1. rock-salt BaO (Fm-3m): derived from diffusion Monte Carlo on cohesion (with LDA's fixed nodes) and from the RPA on formation and cohesion (on r²SCAN's orbitals) RPA underestimation of the cohesive energy 0.08 eV/atom
2. Ba3Gd4O9 (R32): DFT-r2SCAN bulk modulus B0 106 GPa
3. Fe4Ge3Hf2Nb2Si4 (Cmm2): DFT-r2SCAN volume 15.9 A^3/atom
4. Cr5Si3(101) slab (F222): DFT-r2SCAN surface energy σ 1.83 J/m^2
5. InNTa (Ima2): DFT-r2SCAN density 10.85 g/cm³, ΔE vs. competing phases 82 meV per atom, E_coh per atom 5.87 eV/atom, total density of states (TDOS) at EF 0.19 per eV per atom
6. As3Cr3Sc (P4/nmm): r²SCAN+rVV10 volume 18.1 A^3/atom
7. CNiV (P4/nmm): DFT-r2SCAN formation energy from the elements -0.31 eV/atom
8. Sc2GaVN2 (P63/mmc): DFT-r2SCAN largest local moment 1.45 μ_B, magnetic polarization J 0.00 T, magnitude of the spin polarization at the Fermi level 0.00 %, magnetic energy difference ΔE = E_other − EFM (lowest-energy other order) -238 meV per magnetic atom
9. Ni2Pd5Zn (I4/mmm): DFT-r2SCAN density 10.80 g/cm³, ΔE vs. competing phases 37 meV per atom, E_coh per atom 4.06 eV/atom, total density of states (TDOS) at EF 0.80 per eV per atom
10. InSnV6 (Pm-3): DFT-PBEsol density 7.60 g/cm³, ΔE vs. competing phases 74 meV per atom, total density of states (TDOS) at EF 2.13 per eV per atom
11. HfO7RuTa (Pna2_1): r²SCAN+rVV10 volume 11.7 A^3/atom
12. Sr2PbTeSe2 (I4/mmm), (112) surface: r²SCAN+rVV10 surface energy σ 0.53 J/m^2
13. Sc2GaN3 (P3m1), no spin: DFT-r2SCAN volume 11.4 A^3/atom
14. GaSe2Tl(010) slab (Cc): r²SCAN+rVV10 surface energy σ 0.53 J/m^2
15. CrO5P (Ama2): derived from the RPA on the spins' coupling (on r²SCAN+U's orbitals) RPA stabilisation of the most favourable antiparallel state with respect to the ferromagnet 11 meV per magnetic atom
16. AsMn3Si2Ti3 (P-62m), double counting: fixed, bands: r2scan, kelvin: 600: r²SCAN+DMFT at 600 K with a fixed double counting relative DMFT spectral weight of the magnetic ions at the poorer gap edge (taken as 0 for no gap or a gap set by a wide band) 0.00 %